First-principles data

Q: What does r²SCAN+rVV10 give for t-phase Hf0.5Zr0.5O2 (P42/nmc) with 6.25% Ga (cation-site basis) and 1.56% compensating O vacancies (O-site basis) (epitaxially strained to the (001) plane of the polar phase at -1% biaxial strain, in its own lowest-energy orientation, single Hf15Zr15Ga2O63 SQS) (remark: not checked against measurements)?
A: The calculated band gap (counting any defect levels) is 4.7 eV.

Task: estimate the HSE06 on r²SCAN+rVV10 geometries result for monoclinic (P21/c) HfO2 with Al on 6.25% of the cation sites and compensating vacancies on 1.56% of the O sites (clamped to the polar phase's (001) plane at -1% biaxial strain, in its own lowest orientation, one quasi-random Hf30Al2O63 cell) (remark: not checked against measurements).
Answer: calculated band gap (counting any defect levels) 5.7 eV

Q: What does LDA give for Pca2₁ Hf0.5Zr0.5O2 (epitaxially strained to the (111) plane of the polar phase at -3% biaxial strain, in its own lowest-energy orientation, single Hf16Zr16O64 SQS) (remark: not checked against measurements)?
A: The calculated band gap is 4.0 eV.

Task: estimate the DD-PBE0 on r²SCAN+rVV10 geometries result for Ga/Cl co-substituted anatase TiO2 with 2 Ga on the Ti sublattice and 2 Cl on the O sublattice per 8 f.u. (most stable of the configurations tested, unstressed, P21 space group) (remark: not checked against measurements; the anatase cell is probably only metastable).
Answer: calculated band gap 3.8 eV